DFT results

formula & case & method & mean binding energy of Li in the voids [eV] & mean voltage on filling with Li [V] & swelling on filling with Li [%] & theoretical band gap once filled with Li [eV] \\
\hline
orthorhombic Mo$_{3}$Sc$_{2}$O$_{12}$ & element: Li & HSE06 & 1.18 & 1.18 & -2.1 & 1.33 \\